Calculated properties

optB88-vdW//rev-vdW-DF2 run on reaction Ru(PhEt)(chd)* → Ru(cyclo[CH2CHCHCHCHCH])(PhEt)* + H* on Ru(10-15) precovered with 11.8 H per nm², 1.69 nm² cell, PhEt: ethylbenzene, chd: 1,3-cyclohexadiene (remark: the same calculation in rev-vdW-DF2 missed its lab check on clean surfaces' barriers; the barrier may be too low, as DFT didn't follow the whole path) finished: change in apparent activation energy relative to the clean surface, both measured from the gas phase = 2.03 eV